DFT results

1. AuAgS3 (space group No. 14): r2SCAN electron density of states mass 0.81 m_e, effective density of conduction states at 300 K 1.8e+19 per cm³, distance to the next conduction band 0.56 eV, hole mass 2.0 m_e, hole density of states mass 3.3 m_e, effective density of valence states at 300 K 1.5e+20 per cm³
2. SnCoTb (space group No. 62): r2SCAN plasma frequency 1.50 eV, rms Fermi velocity 1.94 ×10⁵ m/s, resistivity times mean free path 47.1 ×10⁻¹⁶ Ω m², lowest plasma frequency 1.40 eV, highest plasma frequency 1.58 eV, resistivity times mean free path along best axis 45.4 ×10⁻¹⁶ Ω m²